First-principles data

HSE06 hybrid DFT gives rhombohedral ordered ZnSe0.2Te0.8 (R3m) a theoretical minimum vertical band gap of 1.664 eV.